Calculated properties

According to HSE06, MgMn3TiO8 (P1) has a computed direct band gap of 2.47 eV.
According to r²SCAN, NaYW2O8 (I-4) has a computed direct band gap of 4.38 eV and a computed band gap with SOC of 4.28 eV.
At the HSE06 level, PrTmS3 (P21/m) (remark: 4f levels left out) shows a computed direct band gap of 1.39 eV.
According to HSE06, HgCdS2 (P-4m2) has a computed direct band gap of 1.23 eV, a computed band gap with SOC of 1.22 eV and a computed direct band gap with SOC of 1.22 eV.
According to HSE06, Ca2[B3O3(OH)6](OH)·3H2O (P-1) has a computed direct band gap of 7.12 eV and a computed band gap with SOC of 7.08 eV.
At the HSE06 level, La2ScTiS6 (P21/c) shows a computed direct band gap of 1.94 eV.
At the HSE06 level, C14H14B2N2NiO8S4 (P-1) shows a computed direct band gap of 2.32 eV and a computed band gap with SOC of 2.30 eV.
According to r2SCAN+rVV10, Rb2PBr5 (I4mm) has a computed direct band gap of 2.76 eV.